We ran rev-vdW-DF2//r2SCAN+rVV10 on the reaction HF(g) → F(surface) + 1/2 H2(g) on W(100) surface carrying 5.0 adsorbed fluorine atoms per nm², with no termination before adsorption (0.80 nm² cell) (remark: r2SCAN+rVV10 missed its lab check; r2SCAN+rVV10's magnetism here may be an artefact) and found that its ΔEr averaged over coverage from 0 to this value is -1.79 eV. We ran RPBE//r2SCAN+rVV10 on the reaction S(g) → S(surface) on initially bare TiN(100), after adsorbing 1.4 S per nm² (0.71 nm² cell) (remark: not checked against measurements; a rebuilt layer, which a real surface needn't reach) and found that its ΔEr averaged over coverage from 0 to this value is -3.65 eV.